LiLuOS [P4/nmm]
functional: HSE06+BSE
RI at 589 nm (incl. excitons): 2.463

CaSn2Sb [P4/mmm]
functional: SOGGA
heat of formation: -0.5 eV atom⁻¹

As2BIn3N2 [Cm]
functional: r²SCAN
heat of formation: 0.0 eV atom⁻¹

A15 V3Ga [Pm-3n], on the lattice of V3Al
functional: HSE06
remark: doubtful
largest local spin magnetic moment μ_spin: 0.536 Bohr magnetons

BaSi2 (barium disilicide) [P63/mmc], lattice parameters set to SrSi2 values
functional: AM05
DOS within ~0.4 eV of EF: 0.339 states/eV per atom

Au2BaSe4Sn [I222]
functional: PBEsol
cell volume per atom: 28 Å3/atom

Cu2Se [P43212], on the lattice of Cu2S
functional: HSE06
calculated band gap Eg: 1.5 eV
observed: unstrained Cu2Se (phase not stated): band gap 1.2 eV (possibly direct)

ordered Mg0.4Zn0.6S0.8Se0.2 [I-4m2]
functional: HSE06
bulk elastic modulus: 66 GPa

CN2NbW2 [Cm]
functional: PBEsol
DOS within ~0.2 eV of EF: 0.303 states/eV per atom
GH: 249.9 GPa
Hill-averaged Young's modulus: 616.5 GPa
ħω_p (directional average): 4.650 eV
(ρλ)_avg over directions: 12.22 10⁻¹⁶ Ω m²
Poisson's ratio (Voigt–Reuss–Hill average): 0.233

NbWAl [Fmm2]
functional: MACE-MPA-0 (machine-learned potential)
cell volume per atom: 16 Å3/atom

AlSb [F-43m], at 2 GPa
functional: DD-RSH-CAM
calculated smallest valence-to-conduction band gap at the same k-point: 2.308 eV
observed: AlSb (F-43m) at ambient pressure: smallest direct gap 2.15 eV

B3GaN2P2 [Imm2]
functional: PBEsol+D3(BJ)
remark: doubtful: it includes the strain energy of another functional's geometry
heat of formation: -0.1 eV atom⁻¹